{"formula": "amorphous WO3 with 4.1 OH per nm² (a model of tungsten's native oxide), carrying the product of O-H* + MoO2Cl2 → O-MoO2Cl* + HCl", "case": "reaction MoO2Cl* + H2 → MoHOCl(OH)*, 1.46 nm² periodic slab model", "xc": "r2SCAN+rVV10", "remark": "one patch of a glass that a learned potential made; the precursor's own reaction is doubtful", "Bader charge of the reacting Mo atom at the transition state [e]": 2.59, "Bader charge of the reacting O atom at the transition state [e]": -0.87}